First-principles data

| Compound | Symmetry | Case | Method | Remark | Result |
|---|---|---|---|---|---|
| Ir3RhPt2 | P3m1 | - | MACE-MPA-0 (machine-learned potential) | - | formation energy 0.1 eV per atom |
| Pt₈Zr | I4/mmm, tetragonal | - | EAM (force field) | - | B_0 205 GPa |
| CeZrSbO₆ | P312, trigonal | - | PBEsol | - | V/N 14 Å³ per atom |
| CrGeAl2 | I4/mmm | +3.6% shear strain between [100] and [001] | PBEsol | - | electronic density of states near the Fermi level (within about 0.4 eV) 0.561 states/eV per atom; largest on-site spin moment 2.051 Bohr magnetons; strain energy per atom 2.857 meV per atom; stress in shear 1.821 GPa |
| Ba2AgSbO6 | I4/m | +2.4% uniaxial strain along [001], other dimensions held | SCAN0 | - | theoretical VBM–CBM gap 3.1 eV |
| Pd3Pt2Fe3 | R-3m | - | PBEsol+DMFT | not the ground state | theoretical VBM–CBM gap 0.0 eV |
| ZrSn₂Te₆ | P3̄1c, trigonal | - | MVS | - | theoretical VBM–CBM gap 0.0 eV |
| FeCoNi₆ | P4/mmm, tetragonal | - | PET-OMat-S (machine-learned potential) | - | C44 130.4 GPa; ν_VRH 0.272; longitudinal sound speed in the polycrystalline material 5.781 km s⁻¹; isotropic aggregate V_S 3.236 km s⁻¹; Debye temperature derived from elastic moduli 483.7 K |